DFT results

Within r²SCAN, NiPtF6 (space group R-3, no. 148) (biaxial ε∥ = -0.75%, (10-10) plane) is found to have a net spin moment of 0.2 μ_B/atom. In experiments on unstrained NiPtF6 (LiSbF6 type, R-3), the saturation moment per atom is 0.136 μB (4.2 K, magnetization vs 1/H). Within rVV10, niobium(IV) sulfide (space group R-3m, no. 166) (biaxial ε∥ = -0.5%, (0001) plane) is found to have a volume per atom of 20 Å^3/atom.